r²SCAN run on Sn3Ge2 (C2), As substituting for Sn (site 1 of 6), 1 in 18 finished: D(E) averaged from about 0.4 eV below to about 0.4 eV above E_F = 0.146 states/eV per atom
optB86b-vdW run on tetragonal Ba8Sb4OH2 (#139), neutral hydrogen vacancy, 30-atom supercell finished: net μ_spin per cell = 1 μB, max. atomic spin moment m_s = 0.031 μB
GGA-PBEsol run on monoclinic Sc3BiS6 (#11) finished: compression modulus = 80 GPa
r2SCAN+D3(BJ)-ATM run on orthorhombic Sc2InN (#63), (001)-oriented surface, 9.0 Å thick layer finished: D(E) averaged from about 0.2 eV below to about 0.2 eV above E_F = 0.523 states/eV per atom
GGA-PBEsol run on Nb2W5 (R-3m), (0001) surface, 6.4 Å film finished: D(E) averaged from about 0.2 eV below to about 0.2 eV above E_F = 1.073 states/eV per atom
GGA-PBEsol run on tetragonal La4Ag2O (#139) finished: D(E) averaged from about 0.4 eV below to about 0.4 eV above E_F = 0.901 states/eV per atom
TM run on monoclinic Rb2SrSn2Se4 (#12), (100)-oriented surface, 7.9 Å thick layer (remark: doubtful: it includes the strain energy of another functional's geometry) finished: surface energy per unit area = 0.2 J m⁻²
BEEF-vdW run on monoclinic Ni3Sb2As2 (#14), (010)-oriented surface, 12.7 Å thick layer (remark: doubtful: it includes the strain energy of another functional's geometry) finished: surface energy per unit area = 0.8 J m⁻²